Calculated properties

Compound; Space group; Case; Method; Result
orthorhombic Ba1 Ca1 Cd1 Te3; Cmcm; -; DFT (r2SCAN); "minimum optical phonon frequency ω_min at the Γ point (imaginary modes negative) 26.54 cm^-1; average ε∞ 6.417; long-wavelength index of refraction (isotropic average) 2.533"
tetragonal Ag1 In1 S4 Zn2; I-42m; -; PBEsol+D3(BJ); minimum optical phonon frequency ω_min at the Γ point (imaginary modes negative) 50.81 cm^-1
trigonal Hf1 S6 Sn1 Zr1; P312; -; r2SCAN+D3(BJ); minimum optical phonon frequency ω_min at the Γ point (imaginary modes negative) 46.72 cm^-1
GaAl4As5; R3m; -; DFT (r2SCAN); "minimum optical phonon frequency ω_min at the Γ point (imaginary modes negative) 50.88 cm^-1; isotropic average of the lattice thermal conductivity tensor at 300 K 48.64 W/(m·K); basal-plane (⊥ c) lattice thermal conductivity at T = 300 K 56.42 W/(m·K); isotropic average of the lattice thermal conductivity tensor at 300 K in the absence of isotopic disorder 49.08 W/(m·K)"
NaIH6; R-3m; -; hybrid DFT (HSE06); minimum optical phonon frequency ω_min at the Γ point (imaginary modes negative) 66.18 cm^-1
tetragonal Cu1 Li1 Mg1 S4 Sn1; I-4; +1% isotropic strain within the (001) plane; DFT (r2SCAN); minimum optical phonon frequency ω_min at the Γ point (imaginary modes negative) 83.94 cm^-1
antiperovskite Ca3AuN; -; -; optB86b-vdW; minimum optical phonon frequency ω_min at the Γ point (imaginary modes negative) 70.44 cm^-1
tetragonal Pt1 Sc1 Y1; P4/nmm; -; DFT-PBEsol; minimum optical phonon frequency ω_min at the Γ point (imaginary modes negative) 28.72 cm^-1